First-principles data

| compound | symmetry | case | theory | me* [mₑ] |
|---|---|---|---|---|
| ordered CuI0.75Cl0.25 | #215 | biaxially strained by -1.5% in the (001) plane | r²SCAN | 0.21 |